Computed values

the Bethe-Salpeter equation for an X-ray absorption spectrum (on r2SCAN's bands) run on (SF3)(BF4) in P213, element: S finished: X-ray absorption cross section at the first maximum of the sulfur K edge from the Bethe–Salpeter equation = 1.51 Mb
the Bethe-Salpeter equation for an X-ray absorption spectrum (on r2SCAN's bands) run on Cu2HgGeSeS3 in Cm finished: X-ray absorption cross section at the first maximum of the sulfur K edge from the Bethe–Salpeter equation = 0.28 Mb
the Bethe-Salpeter equation for an X-ray absorption spectrum (on r2SCAN's bands) run on ZnBe2S3 in Fdd2 (remark: at one of S's 3 sites) finished: X-ray absorption cross section at the first maximum of the sulfur K edge from the Bethe–Salpeter equation = 0.26 Mb